Compound & Space group & Case & Theory & Remark & Substitution energy [eV] \\
\hline
GeSiO4 & C2 & F substituting for O (site 5 of 5), 1 in 24 & PBE & doubtful & 2.48 \\
C11b NbSi$_2$ & - & Mo dopant on a Nb site, substituted fraction x = 1/9 & PBEsol & - & -0.16 \\
TiCrP & P-62m & Mn substituting for Cr, 1 in 9 & r2SCAN & - & -0.25 \\
B$_3$O$_6$Sc & C2, monoclinic & Mg dopant on a Sc site, substituted fraction x = 1/4 & r2SCAN & - & 4.92 \\
wurtzite AlN & - & C dopant on a N site, (0001)-oriented, in-plane biaxial strain of +0.75%, 1 of 18 sites doped & PBE+D3 & doubtful: it includes the strain energy of another functional's geometry & 4.79 \\
Cu$_4$Ga$_3$InO$_8$ & P2/m, monoclinic & Hg dopant on a Cu site (site 1 of 2), substituted fraction x = 1/8 & PBEsol & - & 1.40 \\
Al$_2$CuPt$_2$ & P3m1, trigonal & Ru dopant on a Pt site (next to 5 Al, 3 Cu and 3 Pt), substituted fraction x = 1/12 & PBE & doubtful: it includes the strain energy of another functional's geometry & 1.42 \\
Al$_5$AuW$_2$ & P4/mmm, tetragonal & Zn dopant on an Au site, substituted fraction x = 1/4 & PET-MAD-S 1.6 (machine-learned potential) & - & -1.36 \\
B2 RuAl & Pm-3m & Au substituting for Ru, 1 in 16 & PBE & - & -0.19 \\
Al$_8$CoLu$_2$ & Cmmm, orthorhombic & La dopant on a Lu site, substituted fraction x = 1/6 & SevenNet-l3i5 (machine-learned potential) & - & 0.48 \\
zinc-blende CaS & - & As dopant on a S site, substituted fraction x = 1/16 & WC & doubtful: it includes the strain energy of another functional's geometry & 3.66 \\
ordered GaTe$_{0.5}$Se$_{0.25}$S$_{0.25}$ & P3m1, trigonal & Cl replacing S (Cl$_\text{S}$), 1-in-4 replacement & LDA & doubtful: it includes the strain energy of another functional's geometry & 0.46 \\
YSc4GaN6 & P2/m & C substituting for N (site 2 of 4), 1 in 12 & PBEsol & - & 4.02 \\
Al$_4$NiPt$_3$ & R3, rhombohedral & Li dopant on a Ni site, substituted fraction x = 1/4 & r2SCAN & - & 0.07 \\
N$_7$Sc$_4$Y$_3$ & R3m, rhombohedral & Al dopant on an Y site (site 3 of 3), substituted fraction x = 1/9 & PBE & doubtful: it includes the strain energy of another functional's geometry & 2.30 \\
trigonal GeSb$_4$Te$_7$ & - & Sn dopant on a Sb site (site 2 of 2), substituted fraction x = 1/12 & LDA & doubtful: it includes the strain energy of another functional's geometry & -0.20 \\
MoS$_3$SeW & P3m1, trigonal & I dopant on a Se site, substituted fraction x = 1/4 & PBE+D3(BJ) & - & 1.54 \\
K$_3$NaO$_8$S$_2$ & P-3m1, trigonal & Sr dopant on a K site (20-fold site), substituted fraction x = 1/9 & PET-OMat-S+D3(BJ) (machine-learned potential) & - & -1.50 \\
PdPtSi$_2$ & P4mm, tetragonal & Ge dopant on a Si site (next to 4 Pd and 2 Pt), substituted fraction x = 1/16 & r2SCAN & doubtful: it includes the strain energy of another functional's geometry & 0.38 \\
CdKSb & P4/nmm, tetragonal & Ge dopant on a Sb site, substituted fraction x = 1/8 & TPSS & doubtful: it includes the strain energy of another functional's geometry & 0.96 \\
Mg$_2$O$_5$Zn$_3$ & R3m, rhombohedral & N dopant on an O site (site 4 of 5), substituted fraction x = 1/15 & PBE & - & 4.81 \\
Ge6Si & P-1 & Bi substituting for Ge (site 1 of 6), 1 in 24 & PET-MAD-S 1.6 (machine-learned potential) & - & 1.28 \\
C$_2$MoTa$_2$Ti & P3m1, trigonal & W dopant on a Ti site, substituted fraction x = 1/4 & WC & doubtful: it includes the strain energy of another functional's geometry & 0.45 \\
Al$_2$As$_5$Ga$_4$Sb & Pm, monoclinic & Te dopant on a Sb site, substituted fraction x = 1/4 & PBEsol & doubtful & -0.24 \\